DFT results

Zn$_{19}$SnTe$_{20}$ (space group I$\bar{4}$, no. 82), (310) surface by r²SCAN+rVV10 → E$_{surf}$ 0.38 J m⁻²
In$_3$DyO$_6$ (space group #206) by HSE06 (remark: 4f levels left out) → calculated smallest direct gap 3.22 eV, calculated band-gap energy (incl. SOC) 3.16 eV